According to RPBE, a (112̄0)-cut slab of ordered InP₀.₅As₀.₅ (roughly 10 Å in thickness, a {110} face of the cubic parent, outermost indium substituted with antimony) has a work function of 4.34 eV.

According to r2SCAN meta-GGA, the (001) surface plane of SeTi (Pnma) (slab thickness = 6.2 Å) (remark: doubtful: it includes the strain energy of another functional's geometry) has a surface energy of 0.91 J/m².

At the PET-MAD-S 1.6 (machine-learned potential) level, ordered Ge₀.₃₇₅Sn₀.₂₅Si₀.₃₇₅ (Cm) shows a shear modulus (Hill average) of 30.75 GPa, a Young's modulus (Hill average) of 78.82 GPa, a highest zone-centre vibration of the computed cell of 450.8 cm⁻¹ and an energy of mixing from Ge3Si5 and Ge3Sn5 in the Cm structure of 47.32 meV/atom.

According to DFT-LDA, the (100) surface plane of ordered GaP₀.₅Sb₀.₅ (Pmn2₁) (slab thickness = 8.3 Å) has a calculated band gap of 1.24 eV.

At the r2SCAN meta-GGA level, a Zn_Al center in AlInO₆ScY (R3) (1-in-4 replacement) shows a lattice constant a of 5.370 Å, a lattice constant c of 13.95 Å, a mean distance from the doped site to its 6 nearest neighbours of 2.057 Å and a change in volume per atom of 1.612 %.

At the DFT (PBEsol) level, NbWSi4 (C2/m) shows a density of states within about 0.2 eV of the Fermi level of 0.265 states/eV per atom.

According to DFT-LDA, the (010) surface of orthorhombic PtSi (Pnma) (9.0 Å film) has a surface energy of 1.79 J/m².

According to revPBE, the (112̄0) surface plane of θ-NTa (slab thickness = 5.9 Å) (remark: doubtful: it includes the strain energy of another functional's geometry) has a surface energy of 2.88 J/m².

According to HSE06@PBE, the (010) surface of AlGaAs2 (Cm) (17.9 Å film) has an ionization energy of 5.45 eV.

According to EAM (force field), Co₅Fe₆Ni (Pmmm) has a shear modulus (Hill average) of 63.65 GPa, a Young's modulus (Hill average) of 170.5 GPa and a Poisson's ratio (Hill average) of 0.340.

According to DFT (PBEsol), the (112̄0) surface plane of C₂MoTi (R3̄m) (slab thickness = 7.6 Å) has a surface energy of 3.34 J/m².

At the DFT (PBE) level, the (001) surface plane of ReSTe (F4̄3m) (slab thickness = 15.0 Å) shows a work function of 4.69 eV.

At the HSEsol level, Zn substituting for Cu in RbCuTe (P4/nmm) (under +1% of biaxial strain in the (001) plane, 25% Zn) (remark: doubtful) shows a net spin moment of the cell of 0.250 μB and a largest spin moment on one atom of 0.071 μB.

At the DFT-LDA level, SSe₂TeZn₄ (I4̄2m) shows a calculated band gap of 1.32 eV.

At the DFT (PBEsol) level, a N_C⁰ center in CN₂Nb₂Zr (I4/mmm) (30-atom supercell) shows a mean outward shift of the defect site's first shell of neighbours of 0.036 Å and a largest shift of a host atom of 0.129 Å.

According to PET-OMAD-S (machine-learned potential), GaN₄Sc₂Y (I4̄m2) has a volume of 11.7 Å³ per atom.

At the MACE-MPA-0+D3(BJ) (machine-learned potential) level, HfIn₆MgO₁₂ (C2) shows an elastic Debye temperature of 228.5 K.

At the PBE0@PBE level, the (010) surface plane of ordered Sn₀.₅Si₀.₅O₂ (Cmmm) (slab thickness = 15.9 Å) shows a calculated band gap of 4.24 eV.

According to RPBE, B₂Nb (Cmmm) has a volume of 9.5 Å³ per atom.

At the DFT (PBEsol) level, the (110) surface plane of CoPd (Pmmm) (slab thickness = 8.5 Å) shows a mean distance to the nearest neighbour of 2.463 Å, a distance between the film's outermost nuclei of 6.567 Å and a shortest distance between two atoms of 2.323 Å.

At the MACE-MPA-0 (machine-learned potential) level, IrPd (P4/mmm) shows a volume of 14.7 Å³ per atom.

According to r2SCAN+rVV10, the (010) surface plane of Ge₂NbSi₂W (Cm) (slab thickness = 6.6 Å) has a work function of 4.63 eV.

According to PET-OMAD-S (machine-learned potential), MnP-type AsV has a formation energy of -0.55 eV per atom.

At the RPBE level, L10 FeNi shows a density of states within about 0.2 eV of the Fermi level of 0.600 states/eV per atom, a mean Fermi velocity of 4.705 10⁵ m/s, a spin polarisation near the Fermi level of -36.68 % and a largest spin moment on one atom of 2.585 μB. As measured, Fe0.5Ni0.5 (alloy, Fm-3m) has an ordered moment of 2.54 μB (single crystal, for Fe, 300 K, disordered, neutron scattering).